## ZrScS3 in P-6c2
DFT (PBEsol) results
elastic Debye temperature: 383.9 K

## In3AuLa in Fmm2
r2SCAN meta-GGA results
elastic Debye temperature: 212.1 K

## PdBaGe2 in R-3m
DFT (PBEsol) results
elastic Debye temperature: 223.7 K

## Hg4Au3AgS4 in P-1
r2SCAN meta-GGA results
elastic Debye temperature: 90.79 K

## Ti2TaNb3 in P-1
DFT (PBEsol) results
elastic Debye temperature: 274.7 K

## Nb4Ta2CN5 in C2/m
DFT (PBEsol) results
elastic Debye temperature: 668.7 K

## Ni2AuGa in Pmma
DFT (PBEsol) results
elastic Debye temperature: 281.5 K

## ZnHgGe2P2As2 in P1
r2SCAN meta-GGA results
elastic Debye temperature: 316.2 K

## PbSn5Se5S in Cm
PET-MAD-S 1.6 (machine-learned potential) results
elastic Debye temperature: 181.7 K

## Mg6SSe5 in C2/m
DFT (PBEsol) results
elastic Debye temperature: 412.3 K

## Ti2B in C2/m
r2SCAN meta-GGA results
elastic Debye temperature: 671.5 K

## Au3Na2KAsP in R3m
SG4 results
elastic Debye temperature: 171.6 K

## BeRbF3 in P2_12_12_1
DFT (PBEsol) results
elastic Debye temperature: 246.9 K

## Cd4Ca3 in Immm
PET-MAD-S 1.6 (machine-learned potential) results
elastic Debye temperature: 204.5 K

## Au3AgLa4Si4 in Imm2
r2SCAN meta-GGA results
elastic Debye temperature: 275.7 K

## Sc2Al3Ge2 in C2/m
DFT (PBEsol) results
elastic Debye temperature: 493.3 K

## CuLiMgSiSTe3 in P1
r2SCAN meta-GGA results
elastic Debye temperature: 238.6 K

## ZnMg3SrO5 in Cm
rigid-ion Morse (force field) results
elastic Debye temperature: 551.4 K

## BiSn4In4Sb3 in P3m1
MACE-MPA-0 (machine-learned potential) results
elastic Debye temperature: 144.6 K

## NbBC in P-6m2
PET-OMAD-S (machine-learned potential) results
elastic Debye temperature: 777.0 K

## Zn2NiSc3 in P2/m
DFT (PBEsol) results
elastic Debye temperature: 370.6 K

## Ag4NaCl5 in I4/mmm
DFT (PBEsol) results
elastic Debye temperature: 167.2 K

## Sn4NiIr7 in C2/m
SevenNet-l3i5 (machine-learned potential) results
elastic Debye temperature: 234.9 K

## RuW5Ta6 in Immm
DFT (PBEsol) results
elastic Debye temperature: 327.6 K